We ran hybrid DFT (HSE06) on the Zr-vacancy pair (Zr_Si–V_O) in α-quartz SiO2 (P3221, #154) (charge +1, spin 1/2, about C1 symmetry, nucleus: O with 2 Si at 1.59 to 1.64 Å, 1.59 Å from the atom with the most spin) (remark: this charge is never the stable one) and found that its smallest-magnitude principal value of the ¹⁷O hyperfine tensor is -43.0 MHz, its ¹⁷O principal hyperfine coupling constant (middle by magnitude) is -43.6 MHz, its largest-magnitude principal value of the ¹⁷O hyperfine tensor is -71.8 MHz and its core contribution to the ¹⁷O Fermi contact term is 6.71 MHz.